homogeneous gas-phase protolytic reaction between Ta(CH$_{3}$)$_{2}$(NH$_{2}$)Cl$_{2}$ and NH$_{3}$ producing Ta(CH$_{3}$)(NH$_{2}$)$_{2}$Cl$_{2}$ and CH$_{4}$ by PBE0-D3(BJ)//ωB97X-D3(BJ) (remark: the same calculation in ωB97M-V missed its lab check on transition metals' reaction enthalpies) => ΔH$_{rxn}$ at 298 K -102.1 kJ mol⁻¹